Task: estimate the HSE06 (relaxed in HSE06) + transition-state theory with r2SCAN prefactors result for interstitial H in amorphous In-Ga-Zn oxide (In:Ga:Zn = 3:2:1) (174-atom sample no. 4) (remark: a learned potential made the glass; the activation energy is too high, to judge by measurements).
Answer: log D (base 10, D in cm²/s) for the +1 charge state at 400 °C -10.4

Task: estimate the r2SCAN + transition-state theory result for vacant O site in amorphous In–Ga oxide (In:Ga = 1:2) (180-atom supercell, sample 4) (remark: a learned potential made the glass; not checked against measurements; corrected for the glass's own relaxation).
Answer: log₁₀ D_eff (cm² s⁻¹) at 100 °C, accounting for trapping in charge state 0, with the Fermi level at the conduction-band minimum -17.0

Q: What does HSE06 (relaxed in HSE06) + transition-state theory with r2SCAN prefactors give for O vacancy in a-InGaZnO4 (168-atom supercell, sample 8) (remark: a learned potential made the glass; not checked against measurements; corrected for the glass's own relaxation; a lower path may be missing)?
A: The log D (base 10, D in cm²/s) for the +2 charge state at 100 °C is -20.5, the log D (base 10, D in cm²/s) for the +2 charge state at 200 °C is -16.5, the log D (base 10, D in cm²/s) for the +2 charge state at 300 °C is -14.0 and the log D (base 10, D in cm²/s) for the +2 charge state at 400 °C is -12.1.

Q: What does HSE06 (relaxed in HSE06) + transition-state theory with r2SCAN prefactors give for interstitial H in amorphous In-Ga-Zn oxide (In:Ga:Zn = 1:3:6) (154-atom sample no. 7) (remark: a learned potential made the glass; the activation energy is too high, to judge by measurements)?
A: The log D (base 10, D in cm²/s) for the +1 charge state at 100 °C is -15.7, the log D (base 10, D in cm²/s) for the +1 charge state at 200 °C is -12.6, the log D (base 10, D in cm²/s) for the +1 charge state at 300 °C is -10.6 and the log D (base 10, D in cm²/s) for the +1 charge state at 400 °C is -9.3.

Task: estimate the DD-PBE0 + transition-state theory with r2SCAN prefactors result for O-vacancy defect in a-In-Ga-Zn-O of metal composition In:Ga:Zn = 2:1:2 (atomic) (mean across samples) (remark: a learned potential made the glass; not checked against measurements).
Answer: log D (base 10, D in cm²/s) for the +2 charge state at 100 °C -21.2